Simulation summary

[rev-vdW-DF2] ZrSnS4 in C2/c, nanosheet, 2-layer-thick film: hole mass (harmonic mean over directions) = 0.767 m_e
[HSE12] W2Mo4C5Si in P3m1: density of states within about 0.4 eV of the Fermi level = 0.218 states/eV per atom